According to HSE06, hafnium on the zinc site near the interface of a-HfO$_{2}$ on a-InGaZn$_{4}$O$_{7}$ (interface 1, depth 0.2 Å into a-HfO$_{2}$, 4 oxygen neighbors) (remark: one site in one model; shallow levels aren't counted) has a stable charge across the gap of amorphous InGaZn4O7 of 2 e. At the HISS level, Si on Al's site near the interface of amorphous Al2O3 on amorphous InGaZn4O7 (5.2 Å into the amorphous Al2O3 from interface 1, at a site bonded to 4 O) (remark: one site in one model; shallow levels aren't counted) shows a stable charge across the gap of amorphous InGaZn4O7 of 1 e.